Calculated properties

compound & symmetry & case & theory & remark & E_f(q = +1, E_F = E_VBM) [eV] & E_f(q = 0, E_F = E_VBM) [eV] & E_f(q = -1, E_F = E_VBM) [eV] \\
\hline
AgCd2AlS4 (silver cadmium aluminum sulfide) & No. 121 & Mg_Al, under the most favorable growth conditions for the defect & r²SCAN with HSE06 band edges & further charges may be stable & 1.58 & 1.24 & 1.81 \\
BaSi7N10 & Pc & O on N's site, site 2a at 0.22 0.16 0.34, in the growth that favours it most & r²SCAN with HSE06 band edges & - & -2.17 & 2.21 & 6.36 \\